Calculated properties

We ran DFT (r2SCAN) on CaPtH6 (F-43m) and found that its maximum phonon frequency ω_max at the Gamma point (no NAC) is 2168 1/cm, its frequency of the lowest-lying optical mode is 166 1/cm and its vibrational frequency of hydrogen moving in phase with its own copies is 1324 1/cm.